DFT results

At the r2SCAN + T-matrix and Boltzmann transport level, O-site As (As_O) in ZnInGaO4 (indium gallium zinc oxide) in R3m (1 × 10²⁰ cm⁻³ defects of charge -1 on oxygen sites surrounded by 1 Ga and 3 Zn, ordered structural model, phonon scattering by carriers ignored) (remark: this method missed its lab check on dopants that give free carriers; the defect's scattering is probably a little low; the change in the bonds probably reaches beyond the atoms calculated; the real, disordered material conducts heat much less well) shows a mean defect-induced phonon scattering rate at 0.5 THz of 0.035 ns⁻¹, a mean defect-induced phonon scattering rate at 1 THz of 0.85 ns⁻¹, a mean defect-induced phonon scattering rate at 1.5 THz of 12 ns⁻¹, a mean defect-induced phonon scattering rate at 2 THz of 160 ns⁻¹, a mean defect-induced phonon scattering rate at 3 THz of 76 ns⁻¹ and a mean defect-induced phonon scattering rate at 4 THz of 95 ns⁻¹. According to optB88-vdW//rev-vdW-DF2, (CH3)2NNH2* → CH3N(CH2)NH2* + H* on Rh(111) precovered with 7.9 NH/nm² (periodic surface cell of 1.01 square nanometres) (remark: the same calculation in rev-vdW-DF2 missed its lab check on clean surfaces' barriers; the barrier may be too high, as the path starts above the reactants' lowest state; it binds differently on the clean surface) has a transition-state destabilisation relative to the clean surface, both energies referenced to the gas (positive = less stable) of 1.61 eV. According to r2SCAN on HSE06 geometries, Al on Ga's site next to Zn on Ga's site in beta-Ga2O3 in C2/m (charge 0, spin 1/2, on the Ga site with 4 O at a mean 1.84 Å and the Ga site with 6 O at a mean 2.00 Å, about C1 symmetry, nucleus: Ga with 4 O at 1.83 to 1.86 Å, 3.22 Å from the atom with the most spin) (remark: the isotropic part lacks core polarization; in a test radical the isotropic part was over 25% off the all-electron value) has an A_iso(⁶⁹Ga) of -27.7 MHz and an axial hyperfine coupling constant b of ⁶⁹Ga (with A∥ = a + 2b) of 0.73 MHz. According to HISS, N on O's site with added F near the interface of amorphous Al2O3 on amorphous InGaZnO4 (6.5 Å into the amorphous InGaZnO4 from interface 1) (remark: one site in one model; includes a wider rearrangement of the stack; an unsure charge correction; its depth differs with its charge; not checked against measurements) has a binding energy Eb referenced to an isolated F atom, positive for a bound state, with the defect charge unchanged at +6 of 5.13 eV and an energy released on binding a free F atom, with the Fermi level at the valence-band maximum of amorphous InGaZnO4 of 2.29 eV. At the rev-vdW-DF2 level, a Janus MoSSe homobilayer with atomic sequence Se-Mo-S-S-Mo-Se and stacking sequence AbA BcB from bottom to top (at 2 GPa vertical pressure, sites listed from the bottom up, capitals for anions) (remark: not checked against measurements; sensitive to the choice of valence shells) shows an interlayer separation measured between the facing planes of atoms of 2.784 angstrom. At the DFT (r2SCAN) level, an O atom (bonded to 3 Ga at 1.84 to 1.97 Å) in a-GaZnO (Ga:Zn = 5:1) (sample 3, generated by quenching, no defect introduced) (remark: such values missed their lab check; a learned potential made the glass) shows a ¹⁷O quadrupole coupling C_Q (eQV_zz/h) of 5.68 MHz and an electric field gradient asymmetry parameter of 0.30. According to r2SCAN+rVV10, the reaction OH* + phenol → OPh* + H2O (surface group's replacement) on hydroxylated (111) surface of bixbyite-type In2O3, bearing 3.4 bridging OH groups per square nanometre (1.78 nm² simulation cell) (remark: not checked against measurements; the product isn't quite the equation's) has a net reaction energy including product desorption, from separated reactants to separated products of -0.59 eV, a reaction energy to the adsorbed product state, referenced to the separated reactants, before desorption of -1.84 eV and an energy needed to release the adsorbed product into the gas phase of 1.25 eV. According to DFT (r2SCAN), interstitial B in WC in P-6m2 (most stable site, B next to 3 C) has a d_min(B-C) of 1.67 angstrom and a distance between the B atom and the closest C site of the perfect lattice of 1.68 angstrom. At the B2GP-PLYP-D3(BJ)//ωB97X-D3(BJ) level, the gas-phase dissociative electron attachment e⁻ + MgCp2(NH3) → MgCp2⁻ + NH3 (remark: not checked against measurements) shows a thermodynamic threshold (T = 0 K) of 0.68 eV. According to rev-vdW-DF2, the reaction C6H6* → CHCHCHCHCHCH* on Ir(100) (remark: not checked against measurements) has an energy of reaction with all species adsorbed separately of 0.27 eV. According to rev-vdW-DF2, the dissociation of adsorbed SiHI3 into adsorbed SiHI2 and I on Mo/Si-terminated tetragonal MoSi2(110) (remark: not checked against measurements) has an energy of reaction with all species adsorbed separately of -0.62 eV. At the HSE06+rVV10 on r2SCAN+rVV10 geometries level, single Ga atom on free-standing ML 1T-HfSe2 with a top-bottom Se vacancy pair at the shortest possible separation (remark: the same calculation in r2SCAN+rVV10 missed its lab check; the empty opening is metastable) shows an adsorption energy at the most stable site, relative to the isolated atom (positive = bound) of 2.65 eV and a ΔE_min (ref. adatom on pristine sheet) of -0.46 eV. At the DFT (r2SCAN) level, an In atom (bonded to 6 O; 3.53 Å from the defect) at an O vacancy with one H 2.6 Å away (charge -1; as H on metal; the missing O was bonded to 2 In and 1 Ga; the metals nearest to the vacant site are In at 1.4 Å, In at 1.9 Å, Ga at 2.2 Å, In at 3.4 Å and In at 3.4 Å) in a-InGaO (In:Ga = 2:1) (remark: not checked against measurements; a learned potential made the glass; metals trap two of the electrons, and in HSE06 such forms are almost never as stable as charge +1; without the cell's charged background, about 0.2 eV higher per unit of positive charge; with the core hole its sign may differ) shows an In 1s XPS binding energy shift (initial-state approximation) referenced to the mean of all In sites in the defect-free film of -0.28 eV and an In 1s BE shift (initial state only, same atom, defective minus pristine) of 0.05 eV. At the LAK on r2SCAN geometries level, MgZnO2 (Pmc21) with Ga on 3.12% of the Zn sites (6.6×10²⁰ cm⁻³) (ordered alloy, periodic array of neutral dopants, at the undoped r2SCAN lattice, no spin-orbit coupling) (remark: the same calculation in HSE06 missed its lab check) shows an optical effective mass along a of the undoped host in the rigid-band approximation at the same electron concentration of 0.432 m_0, an optical effective mass along b of the undoped host in the rigid-band approximation at the same electron concentration of 0.449 m_0 and a cc component of the optical mass tensor for undoped host bands rigidly filled to the same electron density of 0.442 m_0. At the PBE0-D3(BJ) on r2SCAN+rVV10 geometries level, the reaction W-O + H2S → W-SH + H-O of one molecule with one W-O bond in amorphous WO3 (at one 1.94 Å bond picked for a low transition state, with the attacked W bonded to 5 O, and the leaving O to 2 W at an angle of 105° to the bond) (remark: not checked against measurements; a learned potential made the glass; other bonds change too; its cells are open ones, with large voids; the search is unsure in glasses with a metal; counted from a lower form of the glass) shows a ΔE(free molecule + empty glass → pre-reaction complex) of -0.91 eV. At the HSE06//r2SCAN+rVV10 level, the removal of one surface atom as NH3(g) on (0001)-oriented AlN with OH (θ = 0.75) and H2O (θ = 0.25) preadsorbed on separate top Al atoms, plus HCl adsorbed at an areal density of 6.0 × 10¹⁴ cm⁻² (in-plane supercell area: 1.00 nm2) (remark: not checked against measurements; a rebuilt layer, which a real surface needn't reach; an upper bound; the polar slab has an unscreened field; the starting surface has a lower form) shows a lowest removal energy found among the sites, with any ligands supplied by the surface of 0.68 eV.